DFT results

According to r2SCAN meta-GGA, an As dangling bond (backed by one As, one Ga and one In) with added Cl near the interface of Al2O3 on As-terminated In0.5Ga0.5As(001) (1.3 Å into the In0.5Ga0.5As from interface 2, the lower As-terminated (001) face of In0.5Ga0.5As against Al2O3) (remark: one site in one model; shallow levels aren't counted; a lower structure may be missing; the passivant doesn't stay bonded at the defect; the defect moves or rebonds away from this site) has a sole stable charge state within the In0.5Ga0.5As band gap of -1 e.